According to DFT-r2SCAN, an O atom (bonded to 2 In and 2 Ga; 3.16 Å from the defect) at interstitial H (charge -1; as H on metal; nearest metals Ga at 1.6 Å, In at 2.6 Å, Zn at 2.7 Å, In at 3.4 Å and Ga at 3.6 Å) in reduced-density amorphous InGaZnO$_{4}$ (ρ = 4.75 g cm⁻³) (remark: such values missed their lab check; a learned potential made the glass; usually not the lowest form at this charge; the sign means little, as η is near 1) has a quadrupole coupling C_Q of ¹⁷O of 3.66 MHz and a field-gradient asymmetry η of 0.91.

According to transition-state theory on r2SCAN+rVV10, Mo(C6H6)2 adsorbed on a full inhibitor layer of bis(dimethylamino)dimethylsilane (bound by SiMe2(NMe2)2 + H* → SiC4H12N* + C2H7N; 2.1 per nm²), less one molecule per cell, on amorphous SiO2 with 4.1 OH per nm² (1.45 nm² cell, gas at 10 Pa) (remark: not checked against measurements; a structure isn't fully relaxed; one patch of a glass that a learned potential made; the reference layer relaxed to a lower form; the slab has a lower form; with estimated vibrations) has a log10 of the equilibrium fractional coverage by the intact molecule, ignoring reactions (250 °C) of -6.3.